Calculated properties

Compound; Space group; Functional; Result
Zn3Mn3(AsO4)4; P21/c; r²SCAN+U; formation energy -1.7 eV per atom
PdCaN; P42/mmc; r2SCAN meta-GGA; "average atomic basin volume of calcium from Bader analysis 13.0 Å3; average atomic basin volume of palladium from Bader analysis 23.2 Å3; average atomic basin volume of nitrogen from Bader analysis 13.7 Å3"